Calculated properties

A Zn atom (bonded to 3 O at 1.85 to 1.99 Å; 3.9 Å from the defect's centre; 0.4 Å into the amorphous InGaZnO4 from the interface) at N on O's site with added H (charge +6; 3.7 Å into the amorphous InGaZnO4 from the interface) in a stack of non-crystalline Al<sub>2</sub>O<sub>3</sub> layer over a non-crystalline InGaZnO<sub>4</sub> underlayer was studied in HSE06 ΔSCF (remark: atoms' shifts narrowly missed their lab check; one small model of the interface; includes a wider rearrangement of the stack; an unsure alignment; atoms move off their sites), where its E<sub>B</sub>(Zn 2p, with defect) − E<sub>B</sub>(Zn 2p, same atom without defect) equals 2.38 eV.
Within HSE06 on r²SCAN geometries, sodium interstitial at the Lomer edge dislocation in germanium (Ge) (Fd-3m) (Burgers vector 1/2⟨110⟩, line along ⟨110⟩, glide plane (001), core structure: 5/7 ring, one defect per 16.1 Å of line) (remark: not checked against measurements; an electronic state is unsure; the crystal between the cell's cores is strongly sheared) is found to have an equilibrium charge state q at the dislocation core for E<sub>F</sub> = E<sub>VBM</sub> + 12% of E<sub>g</sub> of 1 e and a most stable charge state in the bulk with the Fermi level 12% of the way up the gap of 1 e.
The (C<sub>O</sub>–Fe<sub>Ga</sub>) defect complex in beta-gallium sesquioxide (C2/m) (charge +1, spin 2, on the Ga site with 6 O at a mean 2.00 Å and the O site with 3 Ga at a mean 1.87 Å, about Cs symmetry, nucleus: C with 1 O at 1.44 Å, 2 Ga at 1.99 Å and 1 Fe at 2.09 Å, part of the defect, 2.09 Å from the atom with the most spin) was studied in HSE06 hybrid DFT (remark: may be spin-contaminated), where its isotropic ¹³C hyperfine coupling constant equals -11.0 MHz, its dipolar part of the ¹³C hyperfine interaction, (A∥ − A<sub>iso</sub>)/2 equals -9.72 MHz, its atomic spin population (Voronoi partitioning) equals -0.407 electrons, its atomic s spin population ρ<sub>s</sub> (PAW sphere) equals -0.015 electrons and its PAW-sphere p spin population of the atom equals -0.230 electrons.
An O atom (neighbours Ga at 1.84 Å (which has 5 O), Ga at 2.09 Å (6 O), In at 2.20 Å (5 O), Ga at 2.25 Å (4 O); 2.43 Å from the defect) at an O vacancy (charge 0; the missing O was bonded to 3 Ga; nearest metals Ga at 1.5 Å, Ga at 1.7 Å, Ga at 2.3 Å, Ga at 3.1 Å and Zn at 3.1 Å) in a-In–Ga–Zn–O with cation ratio In:Ga:Zn = 1:4:1 was studied in LAK with a full core hole on r²SCAN geometries (remark: such values missed their lab check; a learned potential made the glass), where its O K-edge NEXAFS onset shift referenced to the same atom without the defect equals -0.17 eV and its shift in the center of gravity of the O K-edge absorption relative to the same atom without the defect equals -0.10 eV.
A C atom (bonded to 3 H and N; one of 8 alike) of intact adsorbed Hf(NMe2)4 on bare W(110) (coverage 0.88 per nm²) was studied in r²SCAN ΔSCF on r²SCAN+rVV10 geometries (remark: not checked against measurements; at best metastable, as a reacted form is lower), where its initial-state part of the C 1s shift (relative to C bonded to 3 H and N in gaseous Hf(NMe2)4, a mean over 8 such atoms, after adding the adsorbate-free surface's work function) equals 1.94 eV.
Within HSE06 hybrid DFT, N vacancy near the amorphous Al<sub>2</sub>O<sub>3</sub>/amorphous Si<sub>3</sub>N<sub>4</sub> interface (5.2 Å into the amorphous Si3N4 from interface 2, at a site bonded to 3 Si) (remark: one site in one model; a metastable level; this method missed its lab check) is found to have an ε(+1/0) − E<sub>VBM</sub>, a-Al<sub>2</sub>O<sub>3</sub> of 4.62 eV, an E<sub>C</sub> − E<sub>t</sub> (+1/0, a-Al<sub>2</sub>O<sub>3</sub>) of 0.82 eV, an ε(0/-1) − E<sub>VBM</sub>, a-Si<sub>3</sub>N<sub>4</sub> of 2.15 eV, an E<sub>C</sub> − E<sub>t</sub> (0/-1, a-Si<sub>3</sub>N<sub>4</sub>) of 2.30 eV, an ε(0/-1) − E<sub>VBM</sub>, a-Al<sub>2</sub>O<sub>3</sub> of 4.27 eV and an E<sub>C</sub> − E<sub>t</sub> (0/-1, a-Al<sub>2</sub>O<sub>3</sub>) of 1.17 eV.
boundary diffusion of Zn in hcp Ru along the (11-21)[1-100] symmetric tilt boundary was studied in RPBE (remark: the same calculation in r2SCAN missed its lab check), where its Zn_Ru–V_Ru pair migration barrier along [1-100] equals 1.35 eV and its Zn_Ru–V_Ru pair migration barrier along [11-2-6] equals 1.35 eV.
Te on Si's site next to interstitial O in diamond cubic Si (Fd-3m) (charge +1, spin 1/2, about Cs symmetry, nucleus: Si with 4 Si at 2.35 to 2.36 Å, 3.63 Å from the atom with the most spin, mean of 2 alike) was studied in HSE06 hybrid DFT (remark: probably depends on the cell's size; rough, as it's sensitive to the k-mesh; the isotropic part lacks core polarization), where its isotropic ²⁹Si hyperfine parameter A<sub>iso</sub> equals -15.6 MHz and its silicon-29 dipolar hyperfine coupling constant (A∥ − A<sub>iso</sub>)/2 equals -0.59 MHz.
Within r²SCAN on r²SCAN+rVV10 geometries, an unsupported 4-cation-layer Hf<sub>0.5</sub>Zr<sub>0.5</sub>O<sub>2</sub> (001) slab cleaved from the tetragonal P42/nmc phase (indexed on a 3.6 × 3.6 × 5.2 Å cell, Hf and Zr in alternate planes, with 2 × (O replaced by 2 F) on each face per 26 Å² cell) (remark: not checked against measurements; the film left that phase as it relaxed, and what it became depends on the search; the bare film is only metastable) is found to have a substitution energy per O replaced with 2 F, relative to the clean slab, with HF as reactant and H<sub>2</sub>O as by-product (negative if exothermic) of -2.355 eV.
An isolated 0.66 nm thick (110) slab of Os<sub>2</sub>Al<sub>3</sub> (I4/mmm) (3 atomic layers, 300 K, current along [1-10]) was studied in r2SCAN meta-GGA (remark: not checked against measurements), where its ballistic conductance normalised to width equals 6.95 G₀/nm, its conductance per unit cross-section in the ballistic limit equals 0.818 ×10¹⁵ S/m², its ballistic conductance per area normalized to the bulk value equals 1.47 and its conductivity ratio σ/σ<sub>bulk</sub> assuming equal, constant relaxation times equals 0.912.
Y at the Σ5 (001) twist boundary in body-centred cubic Mo (one solute atom per 0.99 nm²) was studied in r2SCAN meta-GGA (remark: this method missed its lab check), where its solute segregation energy to the lowest-energy site from a substitutional site in bulk Mo (negative if bound) equals -1.25 eV.
an N vacancy with added H near the interface of Si3N4 on Si(001) (3.7 Å into the amorphous Si3N4 from interface 1) was studied in TASK (remark: one site in one model; one charge is only metastable; the glass itself may hold the carrier; the passivant doesn't stay bonded at the defect; its depth differs with its charge; the same calculation in HSE06 missed its lab check), where its (+2/0) charge transition level above the Si VBM equals -0.47 eV and its (+1/0) charge transition level above the Si VBM equals -0.92 eV.
Within DD-PBE0 on HSE06 geometries, Rh<sub>Ga</sub> in indium gallium zinc oxide (InGaZnO<sub>4</sub>) (P2/m) (Ga and Zn ordered in rows, charge 0, spin 1, about Cs symmetry, nucleus: Zn with 4 O at 1.97 to 1.99 Å, 3.36 Å from the atom with the most spin, mean of 2 alike) is found to have a zinc-67 nuclear quadrupole coupling constant (NQCC) of 5.31 MHz and an atomic spin population (Voronoi partitioning) of 0.008 electrons.
An O atom (bonded to 3 Ga and 1 Zn; 2.77 Å from the defect) at an O vacancy (charge 0; the missing O was bonded to 3 Ga; nearest metals Ga at 1.4 Å, Ga at 1.6 Å, Ga at 2.0 Å, Ga at 2.8 Å and Zn at 3.1 Å) in amorphous oxide of Ga and Zn in the atomic ratio 5:1 was studied in LAK on r²SCAN geometries (remark: such values missed their lab check; a learned potential made the glass; the sign means little, as η is near 1), where its C_Q(¹⁷O) equals -3.05 MHz.
Within optB88-vdW//rev-vdW-DF2, Al(N(CH<sub>3</sub>)<sub>2</sub>)Br_ads → Al(N(CH<sub>3</sub>)<sub>2</sub>)_ads + Br_ads on Al-terminated D023-ZrAl<sub>3</sub>(110) (remark: this method puts whole depositions too far uphill) is found to have a ΔE<sub>rxn</sub> (species adsorbed separately) of 0.41 eV.
Within r2SCAN meta-GGA, interstitial Rh in amorphous CaMgSi<sub>2</sub>O<sub>6</sub> (charge -1, mean over cells' lowest sites) (remark: a learned potential made the glass) is found to have an electrons lost by Rh according to Bader charge analysis of -0.65 e and a N↑ − N↓ of 0.0 μ_B.
interstitial W in amorphous Al<sub>3</sub>O<sub>3</sub>N (charge +3, Fermi level at mid-gap, mean over cells' lowest sites) was studied in PBEsol on r²SCAN geometries (remark: not checked against measurements; a learned potential made the glass), where its formation energy in the W-rich limit (bulk W reference) equals 3.84 eV and its solution energy (atomic W reference) equals -5.31 eV.
the reaction Hf(NH3)CpCl3* → Hf(NH2)CpCl3* + H* on Hf/N-terminated HfN(100) was studied in rev-vdW-DF2 (remark: the barrier may be far too high, as the path may not begin at the reactant's lowest pose), where its N-H bond length in the transition state (breaking bond) equals 1.30 Å, its magnitude of the imaginary vibrational wavenumber at the saddle point, slab kept rigid equals 1241 cm-1, its Q<sub>ads</sub>^TS (Bader, net) equals -0.66 e and its ZPVE correction to the forward barrier height equals -0.03 eV.
Within PBE0-D3(BJ)/SMD//B3LYP-D4, the aqueous cleavage of the In-As bond of In(OH)2(H2O)-AsH2 (a cluster model of InAs) by OH⁻ (1 further explicit water, etchant at 1 mol/L, an alternative to the lowest path found, hydrolysis) (remark: this method missed its lab check; the metal has fewer neighbors than in many solids, so may react far more easily than its film; the metal may hold too few waters; with so few waters the barrier may be far off; ωB97M-V's barriers on metals are below measured ones) is found to have a free energy of activation ΔG<sub>act</sub> (25 °C, max. rise from reactants or any prior minimum) of 109.7 kJ mol⁻¹.
B<sub>N</sub> in hexagonal boron nitride (at the measured lattice, charge -1, spin 1/2, about C3v symmetry, nucleus: N with 3 B at 1.44 to 1.45 Å, 4.08 Å from the atom with the most spin, mean of 3 alike) was studied in r²SCAN on HSE06 geometries, where its ¹⁴N nuclear quadrupole coupling constant equals -0.07 MHz and its atomic spin population (Voronoi partitioning) equals 0.004 electrons.
A Ga atom (bonded to 4 O; 3.52 Å from the defect) at an O vacancy (charge 0; the missing O was bonded to 2 Ga and 2 Zn; nearest metals Zn at 2.1 Å, Ga at 2.2 Å, Ga at 2.2 Å, Zn at 2.3 Å and Ga at 3.5 Å) in amorphous oxide of Ga and Zn in the atomic ratio 2:1 was studied in HSE06 on r²SCAN geometries (remark: such values missed their lab check; a learned potential made the glass), where its ⁷¹Ga quadrupolar coupling constant C_Q equals 7.7 MHz.
Within HISS, O on As's site in zinc-blende GaAs (F-43m) (net spin 1 μB at charge 0 and 0 μB at charge -1) (remark: one charge is never the lowest (negative U); from an extrapolated curve; such values missed their lab check) is found to have a relaxation energy in charge state 0, from the equilibrium geometry of charge state -1 of 1.11 eV.
The reaction O-H* + NbF5 → O-NbF4* + HF (first ligand exchange) on hydroxylated monoclinic HfO<sub>2</sub> (-111) with terminal and bridging OH densities of 2.3 and 2.3 nm⁻² respectively (1.31 nm² cell) was studied in transition-state theory on rev-vdW-DF2//r²SCAN+rVV10 (remark: r2SCAN+rVV10 missed its lab check on barriers; other bonds change too; the products lie above the transition state), where its log10(k/s⁻¹) from the adsorbed state at 100 °C equals 0.7, its log10(k/s⁻¹) from the adsorbed state at 200 °C equals 3.3, its log10(k/s⁻¹) from the adsorbed state at 300 °C equals 5.0 and its log10(k/s⁻¹) from the adsorbed state at 400 °C equals 6.1.
Within LC-ωPBE-D3(BJ)/SMD//B3LYP-D4, H<sub>3</sub>O⁺-mediated Si–N hydrolysis in the SiN_x cluster model SiF<sub>3</sub>-N(SiH<sub>3</sub>)<sub>2</sub> in aqueous acid (1 further explicit water, etchant at 1 mol/L, associative path) (remark: this method missed its lab check; the change with temperature is unreliable; with so few waters the barrier may be far off; ωB97M-V's Si-N barriers are far below those from measured etch rates) is found to have a common logarithm of the transition-state theory (TST) rate per bond per second in 1 molar etchant at 80 °C of -1.8 and a common logarithm of the transition-state theory (TST) rate per bond per second in 1 molar etchant at 160 °C of -0.5.
An O atom (neighbours Ga at 1.90 Å (which has 4 O), Ga at 2.00 Å (3 O), Ga at 2.02 Å (3 O), In at 2.31 Å (6 O); 2.87 Å from the defect) at an O vacancy holding one H (charge -1; as H on metal; the missing O was bonded to 3 Ga; nearest metals Ga at 2.0 Å, Ga at 2.2 Å, Ga at 2.2 Å, Ga at 3.4 Å and In at 3.5 Å) in amorphous oxide of In and Ga in the atomic ratio 1:5 was studied in HSE06 ΔSCF on r²SCAN geometries (remark: not checked against measurements; a learned potential made the glass; it may ionize in a larger cell; metals trap two of the electrons, and in HSE06 such forms are almost never as stable as charge +1; without the cell's charged background, about 0.2 eV higher per unit of positive charge), where its O 1s XPS binding energy shift vs. the mean over O atoms in the defect-free film equals 0.13 eV.
Within r2SCAN meta-GGA, Hf<sub>0.5</sub>Zr<sub>0.5</sub>O<sub>2</sub> in the polar orthorhombic Pca2_1 structure with Se substituted on 1.56% of the anion sites (stress-free, one quasi-random Hf16Zr16O63Se cell, single domain, axis 1 the long one and 3 along the polarization as counted from fluorite) (remark: not checked against measurements) is found to have a piezoelectric charge coefficient (d33) of -1.7 pm/V, a piezoelectric charge coefficient (d31) of -3.7 pm/V, a piezoelectric charge coefficient (d32) of -1.9 pm/V, a piezoelectric charge coefficient (d15) of -2.3 pm/V, a piezoelectric charge coefficient (d24) of 7.8 pm/V and a d33,f (clamped film, along c) of -3.44 pm/V.
Within optB88-vdW//rev-vdW-DF2, the reaction Rh(C2H4)2(Cp)* → Rh(C2H4)(Cp)* + C2H4* on Rh(211) precovered with 1.7 (Cp) per nm² (1.78 nm² cell) (remark: the same calculation in rev-vdW-DF2 missed its lab check on clean surfaces' barriers; the layer rearranges into a higher form than its reference, and a lower one may exist; an adsorbate's ring lies on the surface, and has nearly left its metal; an adsorbed state may be short-lived; the search may have missed a lower arrangement of the layer) is found to have a transition-state energy relative to the adsorbed reactant of 0.02 eV.
The band of the antisymmetric C-H stretch of CH3 bonded to C (4 modes per cell) at the reacting site before the step N-Hf(NH2)(NEtMe)2* + NH3 → N-Hf(NH2)2(NEtMe)* + HNEtMe (earlier: Hf(NEtMe)4 binds at N-H and loses NEtMe as HNEtMe, then NH3 replaces the grafted group's NEtMe with NH2, releasing HNEtMe) on (0001) surface of β-Si<sub>3</sub>N<sub>4</sub> bearing 6.0 NH<sub>2</sub> and 6.0 NH per square nanometer (1.5 nm² cell) was studied in r²SCAN+rVV10 (remark: such values missed their lab check in r2SCAN+rVV10), where its lower end of the band's harmonic frequency range equals 3070 cm-1, its ω<sub>harm</sub> (highest mode of the band) equals 3091 cm-1, its harmonic infrared absorption frequency for surface-normal polarisation equals 3086 cm-1 and its harmonic frequency for in-plane polarization equals 3074 cm-1.
Within PBE0-D3(BJ)/SMD//B3LYP-D4 with 12 explicit outer waters, the aqueous ligand exchange reaction [WO<sub>4</sub>]²⁻ + C<sub>4</sub>H<sub>6</sub>O<sub>5</sub> → [WO<sub>2</sub>(C<sub>4</sub>H<sub>3</sub>O<sub>5</sub>)(OH)]²⁻ + H<sub>2</sub>O (ligand, in any protonation state: L-malate) (remark: not checked against measurements, and ωB97M-V/SMD's mean absolute error on binding constants is 2.5 log units) is found to have a log K value for the reaction at 25 °C of 5.4.
perovskite-structured PbTiO<sub>3</sub> ((111) film at -2% biaxial strain, space group P1, pseudocubic axes a ≤ b ≤ c, single domain at 0 K and fixed strain) was studied in r²SCAN+rVV10 with PBEsol's Born charges and ε∞ (remark: this method missed its lab check; functionals give different space groups; the cell is polar, so this may be a frozen ferroelectric's response; one mode may be slightly unstable; r2SCAN+rVV10 missed a lab check of how strain shifts anatase's soft mode), where its out-of-plane induced polarization at 1 MV/cm (softer sense) equals 9.20 μC/cm² and its capacitive energy density at 1 MV/cm (E ⊥ film plane, softer bias direction) equals 5.23 J/cm³.
As substituted for Si at the Ta-terminated WC-type TaN(0001) // Pnma NiSi(010) coincidence interface (substituting for Si 2.8 Å from the interface plane, one solute atom per 1.42 nm², matched at 5:19 surface cells, rotated by 7.4°, TaN strained by 3.5% and -3%) was studied in r2SCAN meta-GGA (remark: not checked against measurements; an idealized interface, with no sites tried inside the TaN), where its impurity segregation energy with respect to a substitutional lattice site in bulk NiSi (negative if bound) equals -0.25 eV.
Within r²SCAN+rVV10, a Ni adatom on Zn(0001) (remark: the adatom is partly embedded, or the surface buckles under it) is found to have an energy change on exchange with a surface atom of -1.718 eV.